Simulation summary

We ran PW91 on MoSi₂Ti in P6̄m2 and found that its atomic volume is 15.1 Å3/atom.